Calculated properties

Formula & Case & Functional & Remark & Result \\
\hline
amorphous SiO2 with a surface OH density of 4.1 nm⁻² & reaction O-H* + O-GeMe3* → (O)2GeMe2* + CH4 (later ligand exchange; following O-H* + GeMe4 → O-GeMe3* + CH4; the grafted Ge is bonded to one O of the surface), in-plane supercell area of 1.45 nm² & rev-vdW-DF2//r2SCAN+rVV10 & r2SCAN+rVV10 missed its lab check on barriers; one patch of a glass that a learned potential made & energy barrier 2.02 eV; transition-state energy relative to the adsorbed products 2.31 eV \\
(111)-oriented germanium in which every top surface atom carries one H atom & etch step (*Ge)3Ge(OCH3) + H2O(g) → (*Ge)2Ge(OCH3)(OH) + *GeH (H2O breaking the Ge-Ge back bond), simulation cell of 1.25 nm² & r2SCAN+rVV10 & this method missed its lab check on barriers & E_a (from the adsorbed state) 2.07 eV; transition state energy E_TS referenced to the free reactants 1.72 eV; ΔE‡_rev 1.00 eV \\
β-Si3N4(0001) terminated with 6.0 NH2 and 6.0 NH groups per nm² & reaction N-H* + GeH4 → N-GeH3* + H2 (first ligand exchange), in-plane supercell area of 1.50 nm² & HSE06-D3(BJ)//r2SCAN+rVV10 with a ωB97M-V cluster correction & r2SCAN+rVV10 missed its lab check on barriers & activation energy E_a measured from the adsorbed state 2.00 eV; transition state energy E_TS referenced to the non-interacting reactants 1.72 eV; transition-state energy relative to the adsorbed products 1.85 eV; overall E_a (max. rise from any state to a later state, incl. desorption) 2.00 eV \\
otherwise clean Si(001)-2×1 with a top layer of Ge & reaction BCl* → B* + Cl* (decomposition of an adsorbed fragment; the group's Cl moves to a surface Ge atom that is two bonds from its site) bridging the two atoms of one dimer (Ge and Ge), in-plane supercell area of 2.36 nm² & HSE06-D3(BJ)//r2SCAN+rVV10 & r2SCAN+rVV10 missed its lab check on barriers; a state with two lone dangling bonds may have a lower, spin-polarized form; the reference surface isn't in its lowest form & energy barrier 1.52 eV; ΔE‡_rev 0.54 eV \\